First-principles data

With LDA, we obtain for Sc2ZrIn (P4/mmm) a lowest ω_opt(Γ) (< 0 if imaginary) of 108.0 cm^-1.

With PBEsol, we obtain for MoNi5 (Cmmm) (at 2 GPa) a lowest ω_opt(Γ) (< 0 if imaginary) of 174.8 cm^-1.

With PBEsol+D4, we obtain for bromine monochloride (Cmcm, no. 63) (+1% biaxial strain parallel to (100)) (remark: doubtful: it relaxed to a cell whose proportions differ from the given one's by over 8%) a lowest ω_opt(Γ) (< 0 if imaginary) of 44.61 cm^-1.

With r2SCAN, we obtain for ordered MgSe0.25Te0.75 (R3m, no. 160) (-1.6% biaxial strain parallel to (0001)) a lowest ω_opt(Γ) (< 0 if imaginary) of 31.17 cm^-1, a direction-averaged optical dielectric constant of 4.844, a mean long-wavelength refractive index of 2.201 and a refractive index difference n_e − n_o of 0.005.

With EAM (force field), we obtain for WPd2 (Immm) (+3% biaxial strain in the (001) plane, other dimensions held) a lowest ω_opt(Γ) (< 0 if imaginary) of 68.26 cm^-1.

With PBEsol, we obtain for CsGeF3 (R3c, no. 161) a lowest ω_opt(Γ) (< 0 if imaginary) of 46.33 cm^-1, a direction-averaged optical dielectric constant of 2.546, a mean long-wavelength refractive index of 1.596 and a refractive index difference n_e − n_o of 0.010.

Calculations on HgGePAs (I212121, no. 24) with r2SCAN yield a lowest ω_opt(Γ) (< 0 if imaginary) of 31.20 cm^-1, an average lattice thermal conductivity at room temperature of 1.794 W m⁻¹ K⁻¹ and a mean phonon thermal conductivity κ_ph at room temperature, excluding phonon-isotope scattering of 1.804 W m⁻¹ K⁻¹.

With rVV10, we obtain for Hf2S3Te (P3m1) a lowest ω_opt(Γ) (< 0 if imaginary) of 21.41 cm^-1.

With rVV10, we obtain for RhAlBr6 (C2, no. 5) a lowest ω_opt(Γ) (< 0 if imaginary) of 70.08 cm^-1.

Calculations on RbLuS2 (P63/mmc, no. 194) with HSE06 yield a lowest ω_opt(Γ) (< 0 if imaginary) of 35.82 cm^-1.

Calculations on ordered Mg0.5Zn0.5Se0.25Te0.75 (P-4m2, no. 115) with MACE-MPA-0 (machine-learned potential) yield a lowest ω_opt(Γ) (< 0 if imaginary) of 43.65 cm^-1.

Calculations on TiNiCo5 (P4/mmm, no. 123) with PET-OMat-S (machine-learned potential) yield a lowest ω_opt(Γ) (< 0 if imaginary) of 108.0 cm^-1.

With HSE06+D3, we obtain for hafnium tungstate (P-3m1, no. 164) (+0.8% biaxial strain parallel to (0001)) a lowest ω_opt(Γ) (< 0 if imaginary) of 54.83 cm^-1.

With rVV10, we obtain for Sc2GeSb2Te7 (P-3m1) a lowest ω_opt(Γ) (< 0 if imaginary) of 14.63 cm^-1.

With rev-vdW-DF2, we obtain for CdI2-type GeI2 (P-3m1) a lowest ω_opt(Γ) (< 0 if imaginary) of 68.97 cm^-1, an average lattice thermal conductivity at room temperature of 1.527 W m⁻¹ K⁻¹, a phonon thermal conductivity κ_ph in the plane normal to c at room temperature of 1.997 W m⁻¹ K⁻¹, a κ_L along the c axis at room temperature of 0.588 W m⁻¹ K⁻¹ and a mean phonon thermal conductivity κ_ph at room temperature, excluding phonon-isotope scattering of 1.531 W m⁻¹ K⁻¹.

With SevenNet-l3i5 (machine-learned potential), we obtain for Cs2Sr2PBi (P4mm, no. 99) a lowest ω_opt(Γ) (< 0 if imaginary) of 28.75 cm^-1.

With PET-OMat-S (machine-learned potential), we obtain for Nb3MoO6 (R3, no. 146) a lowest ω_opt(Γ) (< 0 if imaginary) of 144.2 cm^-1.

Calculations on ZrCoNiZn (F-43m, no. 216) (+1% uniaxial deformation along [111]) with r2SCAN yield a lowest ω_opt(Γ) (< 0 if imaginary) of 156.4 cm^-1.

With MACE-MPA-0 (machine-learned potential), we obtain for BeHgMnTe3 (Imm2) (remark: not the ground state) a lowest ω_opt(Γ) (< 0 if imaginary) of 29.03 cm^-1.

With PET-MAD-S 1.6 (machine-learned potential), we obtain for AgCd2Ga (R3m, no. 160) a lowest ω_opt(Γ) (< 0 if imaginary) of 18.69 cm^-1.

Calculations on ordered Ge0.75Sn0.25Se0.25Te0.75 (P4/mmm, no. 123) with PBEsol yield a lowest ω_opt(Γ) (< 0 if imaginary) of -101.7 cm^-1.

Calculations on D019 Fe3Sn (applied [11-20]–[0001] shear of +3.6%) with r2SCAN yield a lowest ω_opt(Γ) (< 0 if imaginary) of 98.10 cm^-1.

Calculations on ZrHfPt (P4/nmm, no. 129) with r2SCAN yield a lowest ω_opt(Γ) (< 0 if imaginary) of 69.10 cm^-1.

Calculations on B19 TiPt (Pmma, no. 51) (applied [100]–[010] shear of +2.25%) with HSE06 yield a lowest ω_opt(Γ) (< 0 if imaginary) of 74.82 cm^-1.

Calculations on ordered CuGa0.5Al0.5S1.5Se0.5 (P1, no. 1) with PET-MAD-S 1.6 (machine-learned potential) yield a lowest ω_opt(Γ) (< 0 if imaginary) of 66.10 cm^-1.

Calculations on Ga3Al2BP6 (P3m1) with PBEsol yield a lowest ω_opt(Γ) (< 0 if imaginary) of 53.88 cm^-1.

Calculations on HfTiCu (P4/nmm) with HSE06 yield a lowest ω_opt(Γ) (< 0 if imaginary) of 76.28 cm^-1.

With HSE06, we obtain for ZnIn2Se4 (P-42m) (-1% biaxial strain in the (001) plane) a lowest ω_opt(Γ) (< 0 if imaginary) of 57.32 cm^-1.

With PET-OMat-S+D3(BJ) (machine-learned potential), we obtain for ordered W0.75Mo0.25S0.5Se1.5 (P3m1, no. 156) (+0.75% biaxial strain parallel to (0001)) a lowest ω_opt(Γ) (< 0 if imaginary) of 16.11 cm^-1.

With MACE-MPA-0 (machine-learned potential), we obtain for ZrIrRhIn (I-4m2) a lowest ω_opt(Γ) (< 0 if imaginary) of 110.6 cm^-1.

With r2SCAN, we obtain for ZnScGaSe3Te (P1) (on the lattice of ZnAlGaSe3Te) a lowest ω_opt(Γ) (< 0 if imaginary) of 57.31 cm^-1, a direction-averaged optical dielectric constant of 7.097 and a mean long-wavelength refractive index of 2.664.

With PBEsol, we obtain for Ir2PtNiAl2 (P4mm, no. 99) (using the Co2PtNiAl2 cell parameters) a lowest ω_opt(Γ) (< 0 if imaginary) of 108.4 cm^-1.